{"compound": "TiO₂", "space_group": "P4₂/nmc, no. 137", "system": "at 7.5 GPa", "method": "PBEsol", "enthalpy relative to the P21/c phase [meV per atom]": 95.16}